Calculations on InAl<sub>3</sub>N<sub>2</sub>As<sub>2</sub> in P3m1 (at 10 GPa) with DFT-PBEsol yield a calculated E<sub>g</sub> of 0.00 eV.
With DFT-HSE06, we obtain for Cu<sub>2</sub>CdGeSeTe<sub>3</sub> in Cm (+0.75% biaxial strain in the (001) plane) a calculated E<sub>g</sub> of 0.70 eV.
With DSH, we obtain for cubic CaSiO<sub>3</sub> perovskite in Pm-3m a calculated E<sub>g</sub> of 7.31 eV.
Calculations on SrIn2O4 in Pnma (-1.6% biaxial strain in the (001) plane) with PBE0 yield a calculated E<sub>g</sub> of 4.36 eV. As measured, unstrained SrIn2O4 (tunnel structure, Pnma) has a band gap of 3.6 eV.